DFT results

Crystal & Space group & Method & n-type doping limit (E_CBM − EF) [eV] & p-type Fermi level limit above Ev [eV] & Larger of the n-type and p-type doping limits [eV] \\
\hline
tetragonal Mg2TeSe & I-42d, No. 122 & the study of doping limits (r2SCAN+rVV10, against HSE06's band edges) & -0.39 & 0.38 & 0.38 \\